Calculated properties

Ag2HgSiSe4 in Pmn21, lattice parameters set to Ag2HgSiS4 values by LC-ωPBE => theoretical band gap 6.0 eV
tetragonal YC2 in I4/mmm, -2% biaxial strain in the (001) plane by SOGGA => theoretical band gap 0.0 eV; vs measured: unstrained YC2 (CaC2 type (C11a), body-centred tetragonal, I4/mmm): band gap = 0 eV (a metal, no gap)
TiNbMoGa in P4mm by HSE06 => theoretical band gap 0.0 eV
Cu7Si in Fm-3m by HSE06 => theoretical band gap 0.0 eV